DFT results

- tetragonal Zn4AuAgNi6 (space group I4/mmm, tetragonal): r2SCAN meta-GGA volume 12.3 Å³ per atom
- orthorhombic Ni3Co2Rh2Ir (space group Fmmm, orthorhombic): SOGGA average DOS within approximately ±0.2 eV of the Fermi level 1.349 states/eV per atom, near-E_F spin polarization -28.32 %, highest spin magnetic moment among all atomic sites 1.566 μB